a Σ5 twist (100) grain boundary in Mo with its roomy atom taken out, in a 2-fold cell by PET-MAD (a learned potential) → grain boundary segregation energy per defect -0.324 eV, specific grain-boundary energy 2.50 J m⁻², excess volume per unit area 0.220 angstrom